First-principles data

With r²SCAN+rVV10, we obtain for Tl3Y2AcSe6 [C2/m] a mean Bader charge (Tl) of 0.57 e, a mean Bader charge (Y) of 1.96 e, a mean Bader charge (Ac) of 1.98 e and a mean Bader charge (Se) of -1.27 e. Calculations on Ca3Co4Ge4 [No. 217] with DFT-r2SCAN yield a mean Bader charge (Ca) of 1.36 e, a mean Bader charge (Co) of -0.32 e and a mean Bader charge (Ge) of -0.70 e. Calculations on BaO6Ti2Zn [No. 15] with DFT-r2SCAN yield a mean Bader charge (Ba) of 1.64 e, a mean Bader charge (Zn) of 1.35 e, a mean Bader charge (Ti) of 2.27 e and a mean Bader charge (O) of -1.25 e. With r²SCAN+rVV10, we obtain for titanium nitride fluoride [No. 59] a mean Bader charge (Ti) of 2.20 e, a mean Bader charge (N) of -1.47 e and a mean Bader charge (F) of -0.74 e. Calculations on Ga8Pt3Sr3 [No. 71] with DFT-r2SCAN yield a mean Bader charge (Sr) of 1.37 e, a mean Bader charge (Pt) of -1.22 e and a mean Bader charge (Ga) of -0.06 e. With DFT-r2SCAN, we obtain for AgBiMg2 [No. 123] a mean Bader charge (Mg) of 1.50 e, a mean Bader charge (Ag) of -1.29 e and a mean Bader charge (Bi) of -1.70 e. With DFT-r2SCAN, we obtain for KO12Se2V3 [No. 173] a mean Bader charge (K) of 0.92 e, a mean Bader charge (V) of 2.32 e, a mean Bader charge (Se) of 2.15 e and a mean Bader charge (O) of -1.02 e. Calculations on MgCrO4·5H2O [No. 2] with r²SCAN+rVV10 yield a mean Bader charge (Mg) of 1.78 e, a mean Bader charge (Cr) of 2.20 e, a mean Bader charge (O) of -1.15 e and a mean Bader charge (H) of 0.63 e. With r²SCAN+U, we obtain for CoFeO12V4 [No. 1] a mean Bader charge (Co) of 1.52 e, a mean Bader charge (Fe) of 1.60 e, a mean Bader charge (V) of 2.31 e and a mean Bader charge (O) of -1.03 e. With r²SCAN+rVV10, we obtain for CdHK2S4Sb [No. 2] a mean Bader charge (K) of 0.84 e, a mean Bader charge (Cd) of 0.89 e, a mean Bader charge (Sb) of 1.15 e, a mean Bader charge (H) of -0.05 e and a mean Bader charge (S) of -0.91 e. Calculations on Mg3O6W [No. 14] with DFT-r2SCAN yield a mean Bader charge (Mg) of 1.77 e, a mean Bader charge (W) of 3.16 e and a mean Bader charge (O) of -1.41 e. Calculations on AtF2Tl3 [No. 11] with r²SCAN+rVV10 yield a mean Bader charge (Tl) of 0.71 e, a mean Bader charge (At) of -0.55 e and a mean Bader charge (F) of -0.79 e. Calculations on Re4Si2Y [No. 136] with DFT-r2SCAN yield a mean Bader charge (Y) of 1.74 e, a mean Bader charge (Re) of -0.42 e and a mean Bader charge (Si) of -0.03 e. With r²SCAN+rVV10, we obtain for ordered Ba0.5Ca0.5Se [No. 129] a mean Bader charge (Ba) of 1.41 e, a mean Bader charge (Ca) of 1.53 e and a mean Bader charge (Se) of -1.47 e. Calculations on Bi13La3O48Ti12 [No. 1] with DFT-r2SCAN yield a mean Bader charge (La) of 2.17 e, a mean Bader charge (Bi) of 1.99 e, a mean Bader charge (Ti) of 2.31 e and a mean Bader charge (O) of -1.25 e. Calculations on GaNaO6Pb2 [No. 146] with DFT-r2SCAN yield a mean Bader charge (Na) of 0.87 e, a mean Bader charge (Pb) of 2.11 e, a mean Bader charge (Ga) of 1.99 e and a mean Bader charge (O) of -1.18 e. With DFT-r2SCAN, we obtain for IrLa2Sn8 [No. 123] a mean Bader charge (La) of 1.35 e, a mean Bader charge (Ir) of -1.24 e and a mean Bader charge (Sn) of -0.18 e. Calculations on C12H7CuN6O2 [No. 4] with r²SCAN+rVV10 yield a mean Bader charge (Cu) of 0.94 e, a mean Bader charge (C) of 0.70 e, a mean Bader charge (O) of -1.21 e, a mean Bader charge (N) of -1.35 e and a mean Bader charge (H) of 0.17 e. Calculations on Pt2Sr4Zn3 [No. 12] with DFT-r2SCAN yield a mean Bader charge (Sr) of 1.14 e, a mean Bader charge (Pt) of -1.63 e and a mean Bader charge (Zn) of -0.44 e. Calculations on Al2La3NiO9 [No. 150] with r²SCAN+U yield a mean Bader charge (La) of 2.15 e, a mean Bader charge (Ni) of 1.45 e, a mean Bader charge (Al) of 2.59 e and a mean Bader charge (O) of -1.45 e. With r²SCAN+U+rVV10, we obtain for MnSb2H4F16 [P-1] a mean Bader charge (Mn) of 1.71 e, a mean Bader charge (Sb) of 3.41 e, a mean Bader charge (H) of 0.76 e and a mean Bader charge (F) of -0.72 e. With DFT-r2SCAN, we obtain for AlPd4Sb [No. 62] a mean Bader charge (Pd) of -0.60 e, a mean Bader charge (Al) of 1.91 e and a mean Bader charge (Sb) of 0.51 e. Calculations on Sr2AgZn2 [C2/m] with DFT-r2SCAN yield a mean Bader charge (Sr) of 1.31 e, a mean Bader charge (Ag) of -1.01 e and a mean Bader charge (Zn) of -0.80 e. Calculations on BiBrCl4 [C2/c] with r²SCAN+rVV10 yield a mean Bader charge (Bi) of 1.76 e, a mean Bader charge (Br) of 0.14 e and a mean Bader charge (Cl) of -0.48 e. With DFT-r2SCAN, we obtain for NVY2Zn [No. 123] a mean Bader charge (Y) of 1.58 e, a mean Bader charge (V) of 0.37 e, a mean Bader charge (Zn) of -1.57 e and a mean Bader charge (N) of -1.95 e. With r²SCAN+rVV10, we obtain for C14H10Br2Cu2N4 [No. 15] a mean Bader charge (Cu) of 0.66 e, a mean Bader charge (C) of 0.30 e, a mean Bader charge (N) of -1.29 e, a mean Bader charge (H) of 0.09 e and a mean Bader charge (Br) of -0.59 e. With r²SCAN+rVV10, we obtain for C2H9Ag2N2S3Sb [No. 7] a mean Bader charge (Ag) of 0.34 e, a mean Bader charge (Sb) of 1.17 e, a mean Bader charge (C) of 0.34 e, a mean Bader charge (N) of -1.16 e, a mean Bader charge (H) of 0.26 e and a mean Bader charge (S) of -0.86 e. Calculations on Ag2Pd9Pt [No. 123] with DFT-r2SCAN yield a mean Bader charge (Pd) of -0.01 e, a mean Bader charge (Pt) of -0.20 e and a mean Bader charge (Ag) of 0.15 e. Calculations on Sr2CoRhO5 [Cmc21] with r²SCAN+U yield a mean Bader charge (Sr) of 1.59 e, a mean Bader charge (Co) of 1.55 e, a mean Bader charge (Rh) of 1.26 e and a mean Bader charge (O) of -1.20 e. With DFT-r2SCAN, we obtain for Cs2O4Tc [No. 62] a mean Bader charge (Cs) of 0.89 e, a mean Bader charge (Tc) of 2.31 e and a mean Bader charge (O) of -1.02 e. Calculations on Rh4Ru5 [No. 139] with DFT-r2SCAN yield a mean Bader charge (Ru) of 0.12 e and a mean Bader charge (Rh) of -0.15 e. With DFT-r2SCAN, we obtain for Ag2In3La2 [No. 12] a mean Bader charge (La) of 1.36 e, a mean Bader charge (Ag) of -0.82 e and a mean Bader charge (In) of -0.36 e.